DFT results

Crystal & Symmetry & Functional & Remark & ΔE_f [eV per atom] \\
\hline
Na2Zn2CSe & P4mm & RPBE+D3 & doubtful: it includes the strain energy of another functional's geometry & -0.06 \\
BaAl2ZrO6 & R32 & DFT-PBE & - & -2.82 \\
Sn5C3Ge2 & R3m & MACE-MPA-0 (machine-learned potential) & - & 0.44 \\
HfScTi2Si4 & Pm & DFT-PBEsol & - & -0.85 \\
B2NSb & P3m1 & rev-vdW-DF2 & - & 0.73 \\
Co4InBi & P-6m2 & SCAN & doubtful: it includes the strain energy of another functional's geometry & 0.53 \\
Ga2AlAsSb2 & I-4m2 & DFT-PBEsol & - & 0.02 \\
TlY2CuS4 & Cmcm & r2SCAN+rVV10 & - & -1.76 \\
Co2Pt5NiSi8 & Cm & MACE-MPA-0 (machine-learned potential) & - & -0.64 \\
Mn3Co3GaPb & P4mm & DFT-PBEsol & - & 0.20 \\
Hf2NbCN2 & Immm & DFT-PBE & doubtful: it includes the strain energy of another functional's geometry & -1.33 \\
Cd2TeSe & P4mm & DFT-PBE & doubtful: it includes the strain energy of another functional's geometry & -0.37 \\